Computed values

| Compound | Symmetry | Case | Functional | Remark | Result |
|---|---|---|---|---|---|
| α-quartz SiO2 | No. 154 | S_O center, charge 0 | DFT (r2SCAN) | - | Bader charge of O (one atom 3.4 Å from the defect's centre) -1.62 e; Bader charge of Si (one atom 3.5 Å from the defect's centre) 3.23 e; Bader charge of O (one atom 3.8 Å from the defect's centre) -1.62 e; Bader charge of Si (one atom 4.4 Å from the defect's centre) 3.23 e; Bader charge of O (one atom 4.9 Å from the defect's centre) -1.61 e |
| monoclinic HfO2 | No. 14 | Rh_Hf center, charge -1 | DFT (r2SCAN) | - | Bader charge of O (one atom 5.3 Å from the defect's centre) -1.29 e; Bader charge of O (one atom 5.5 Å from the defect's centre) -1.30 e |
| InGaZnO4 | No. 10 | F_i-Hf_In complex, Ga and Zn ordered in rows, charge 0, on the In site with 6 O at 2.17 to 2.23 Å | DFT (r2SCAN) | - | Bader charge of O (mean over 2 atoms 1.9 Å from the defect's centre) -1.27 e; Bader charge of O (one atom 2.1 Å from the defect's centre) -1.31 e; Bader charge of O (one atom 2.2 Å from the defect's centre) -1.32 e; Bader charge of Zn (mean over 2 atoms 2.5 Å from the defect's centre) 1.37 e; Bader charge of In (one atom 2.7 Å from the defect's centre) 1.96 e; Bader charge of O (one atom 3.0 Å from the defect's centre) -1.32 e |
| amorphous Al2O3 with 7.2 OH per nm² | - | surface O atom (bonded to H and 2 Al; donating an H bond to O; 2.5 Å below the adsorbate-free surface's top heavy atom) beside intact adsorbed Si2Cl6, coverage 0.90 per nm² | r2SCAN on r2SCAN+rVV10 geometries | one small patch, and a learned potential made the glass; the surface is metastable, as it has a lower form; a bond of the surface opens | Bader charge of O (ground state) -1.57 e; Bader charge of O (with the core hole, counting its charge) -0.92 e |